{"compound": "Cs2H2FBr3", "space_group": "Fmm2", "method": "vdW-DF3-opt2", "formation enthalpy [eV/atom]": -1.54}
{"compound": "tetragonal BaSr3Ni4Si4", "space_group": "I4mm, tetragonal", "system": "+2.25% biaxial strain parallel to (100)", "method": "PBEsol", "remark": "doubtful", "strain energy [meV atom⁻¹]": 4.346}
{"compound": "trigonal CGe4Si", "space_group": "P3m1, trigonal", "method": "GFN1-xTB (tight binding)", "lowest zone-center optical phonon frequency (negative if imaginary) [1/cm]": 48.08}
{"compound": "cubic MgPtAgIn", "space_group": "F-43m, cubic", "system": "lattice fixed to that of MgPtCuIn", "method": "r2SCAN", "DOS within ~0.2 eV of E_F [states/eV per atom]": 0.263, "mean magnitude of the group velocity on the Fermi surface [10⁵ m/s]": 12.64, "free-carrier plasma energy averaged over all directions [eV]": 8.234, "directionally averaged resistivity–mean free path product [10⁻¹⁶ Ω m²]": 9.230}